First-principles data

Crystal  System  Method  Remark  ε(+6/+5) − E_VBM, a-InGaZnO₄ [eV]
V_O–S complex near the a-HfO₂/a-InGaZnO₄ interface  within non-crystalline HfO₂, 0.0 Å from interface no. 1  DFT (r2SCAN)  one site in one model; one charge is only metastable; the glass itself may hold the carrier; the passivant doesn't stay bonded at the defect; the defect moves or rebonds away from this site; includes a wider rearrangement of the stack; the same calculation in HSE06 missed its lab check  2.11